First-principles data

With DFT (PBEsol), we obtain for the (010) surface plane of LiO₃ (Imm2, no. 44) (5.0 Å thin film) (remark: doubtful) a work function of 6.22 eV.

Calculations on the (101) surface plane of Al₅Cu₄Ni (P4/mmm, no. 123) (5.8 Å thin film) with DFT (LDA) yield a work function of 4.45 eV.

Calculations on the (100) surface plane of AlIr₂Mg₂ (Immm, no. 71) (5.8 Å thin film) with DFT (r2SCAN) yield a work function of 4.58 eV.

With hybrid DFT (HSE06), we obtain for the (110) surface plane of Al₄Mn₅Ta (P4/mmm, no. 123) (8.4 Å thin film) (remark: doubtful) a work function of 4.67 eV.

Calculations on the (100) surface plane of SnNi₂Sb (Pbcm, no. 57) (7.9 Å thin film) with DFT (LDA) yield a work function of 4.81 eV.

With SOGGA, we obtain for the (10-11) surface of AgCu2Sn4 (R-3m) (11.2 Å film) a work function of 4.17 eV.

With r2SCAN+D3(BJ)-ATM, we obtain for the (110) surface plane of Pd₅Hf₃ (P4/mmm, no. 123) (7.2 Å thin film) a work function of 4.20 eV.

With DFT (r2SCAN), we obtain for the (11-20) surface plane of NiRuWSi₃ (R3m, no. 160) (5.8 Å thin film) a work function of 4.66 eV.

With N12, we obtain for a (001) film of BiSnPt₂ (~15 Å thick ({10-10} of the parent hexagonal lattice), outermost Bi replaced by As) a work function of 4.74 eV.

With hybrid DFT (HSE06), we obtain for a (001) film of GaZn₂Ag₈ (~12 Å thick, indexed on the ordered crystal's axes, outermost Ag replaced by Li) a work function of 3.23 eV.

Calculations on the (11-20) surface plane of Ni₂PdCo (P3m1, no. 156) (3.9 Å thin film) with DFT (r2SCAN) yield a work function of 4.52 eV.

Calculations on the (11-20) surface plane of Al₄Cu₂Ti (R3m, no. 160) (4.2 Å thin film) with hybrid DFT (HSE06) yield a work function of 4.15 eV.